Calculated properties

formula; case; theory; remark; result
dried a-SiO2 with strained, exposed Si atoms and 1.4 free OH groups per nm²; "O atom (bonded to C and Hf; one of 2 alike) of intact adsorbed Hf(OMe)4, 0.69 nm⁻² coverage"; r²SCAN ΔSCF on r²SCAN+rVV10 geometries; "not checked against measurements; one small patch, and a learned potential made the glass; the surface is metastable, as it has a lower form; at best metastable, as a reacted form is lower"; "O 1s binding energy shift relative to O bonded to C and Hf in gas-phase Hf(OMe)4 1.05 eV; initial-state part of the O 1s shift (relative to O bonded to C and Hf in gaseous Hf(OMe)4) 1.74 eV; final-state (screening) part of the O 1s shift (relative to O bonded to C and Hf in gaseous Hf(OMe)4) -0.69 eV"
amorphous InGaZnO4 generated with a cooling rate of 3 K/ps; "O atom (neighbours Ga at 1.82 Å (which has 4 O), Ga at 1.84 Å (4 O), In at 2.23 Å (6 O); 2.35 Å from the defect) at interstitial H (charge -1; as H on metal; nearest metals Ga at 1.6 Å, Zn at 2.0 Å, Ga at 2.7 Å, Ga at 2.8 Å and Zn at 3.0 Å)"; r²SCAN ΔSCF; "not checked against measurements; a learned potential made the glass; usually not the lowest form at this charge; without the cell's charged background, about 0.2 eV higher per unit of positive charge"; O 1s BE shift vs. mean O BE of the defect-free film -0.01 eV